Computed values

* one-layer-thick CuInP₂S₆ sheet with a CuInP₂S₆-type crystal structure, at +4% biaxial strain, in a form with the mobile ion in the middle plane, moved towards the phosphorus, on the polar form's lattice: r2SCAN+rVV10 (remark: not checked against measurements) relative energy (polar phase taken as zero) 304.57 meV per 10-atom cell